First-principles data

Within r²SCAN+rVV10, CsBS2 in R-3c, rhombohedral is found to have a field gradient Vzz (Cs) of 1.59 ×10²¹ V/m², a field gradient's asymmetry (Cs) of 0.80, a quadrupole coupling size (Cs) of 0.132 MHz, a highest NQR line (Cs) of 0.026 MHz, a field gradient Vzz (B) of 2.35 ×10²¹ V/m² and a field gradient's asymmetry (B) of 0.39. Within DFT (r2SCAN), BaSr2 in Cmcm, orthorhombic (remark: metallic, and in good metals electrons carry most of the heat) is found to have a bulk over shear modulus of 1.56, a longitudinal sound speed of 2.63 km/s, a transverse sound speed of 1.55 km/s, a mean sound speed of 1.72 km/s, a Debye temperature of 131 K and a minimum lattice thermal conductivity of 0.21 W/(m K). Within DFT (r2SCAN), SrRhCuIn in R3m, rhombohedral is found to have a shear modulus of 22.4 GPa, a Young's modulus of 59.6 GPa, a Poisson ratio of 0.33, a density of 6.52 g/cm³, a hydrostatic bulk modulus of 54.1 GPa and a universal anisotropy index of 1.7. ZrMnSn in P63/mmc, hexagonal was studied in DFT (r2SCAN), where its nearest neighbours (Mn–Sn) equals 2.71 Å and its nearest neighbours (Zr–Zr) equals 3.07 Å. Within DFT (r2SCAN), ZnInGa2 in P21/m, monoclinic is found to have a mean Bader charge (Zn) of -0.14 e, a mean Bader charge (In) of 0.27 e and a mean Bader charge (Ga) of -0.06 e. MnFe2Ru in F-43m was studied in DFT (r2SCAN), where its absorption of a small sphere in water (400 to 700 nm) equals 11 μm²/μm³ and its absorption of a small sphere in water (700 to 1350 nm) equals 3.6 μm²/μm³. In the lab, CePO4 (monazite, P21/c) shows a refractive index of 1.8 (at 589 nm, single rounded value) and a refractive index of 1.79 (at 589 nm, mineral). Within r²SCAN+U shifted to the HSE06 gap, CePO4 in P6222 is found to have a refractive index at 589 nm (across c) of 1.60 and a refractive index at 589 nm (along c) of 1.64. BaHfS3 in R-3, rhombohedral was studied in r²SCAN+rVV10, where its energy above hull equals 88 meV/atom, its cohesive energy equals 5.70 eV/atom, its density equals 5.19 g/cm³ and its formation energy with spin-orbit coupling equals -2.074 eV/atom. Within DFT (r2SCAN), Mg2Si5N8 in Cc is found to have an electrons per atom (filled shells, Si 3p) of 1.1, a band centre from the valence band top (filled shells, Si 3p) of -4.93 eV, an electrons per atom (filled shells, N 2p) of 4.7 and a band centre from the valence band top (filled shells, N 2p) of -3.36 eV. Cu5Ga2Al in I4/mmm, tetragonal was studied in DFT (r2SCAN), where its states at the Fermi level per eV per atom of its element (Cu 3d) equals 0.067, its states at the Fermi level per eV per atom of its element (Ga 4s) equals 0.053, its states at the Fermi level per eV per atom of its element (Ga 4p) equals 0.25 and its states at the Fermi level per eV per atom of its element (Al 3p) equals 0.35. Li2ScIO6 in R3 was studied in r²SCAN shifted to the HSE06 gap, where its refractive index at long wavelengths equals 1.89, its electronic permittivity equals 3.56, its refractive index at 589 nm equals 1.92, its birefringence at long wavelengths equals 0.007, its birefringence at 589 nm equals 0.010 and its Abbe number equals 40. Zr6AuC4 in Cmcm, orthorhombic was studied in DFT (r2SCAN), where its interband ε2 (0.5 eV) equals 54, its interband ε2 (0.75 eV) equals 42, its interband ε2 (1 eV) equals 32, its interband ε2 (1.25 eV) equals 25, its interband ε2 (1.5 eV) equals 15 and its interband ε2 (2 eV) equals 13. Within r²SCAN shifted to the HSE06 gap, Nb2Ru3Ge2 in R3m, rhombohedral is found to have a refractive index at long wavelengths of 4.84, an electronic permittivity of 23.5, a refractive index at 589 nm of 6.99, a birefringence at long wavelengths of 0.080, a birefringence at 589 nm of 0.104 and an onset of direct absorption at 1 per μm of 1.44 eV. Within r²SCAN+rVV10, KScGe2Br8 in P-1, triclinic is found to have a hole density of states mass of 5.5 m_e, an effective density of valence states at 300 K of 3.2e+20 per cm³ and a distance to the next valence band of 0.11 eV. Within DFT (r2SCAN), Sr2AuGe2Si in Fmmm, orthorhombic is found to have a nearest neighbours (Ge–Si) of 2.41 Å, a nearest neighbours (Au–Si) of 2.42 Å, a nearest neighbours (Sr–Au) of 3.36 Å and a nearest neighbours (Sr–Ge) of 3.37 Å. Within r²SCAN+rVV10, AuTa2Se6 in C2/m, monoclinic is found to have a mean Bader basin volume (Au) of 21.7 Å³, a mean Bader basin volume (Ta) of 13.2 Å³ and a mean Bader basin volume (Se) of 26.1 Å³.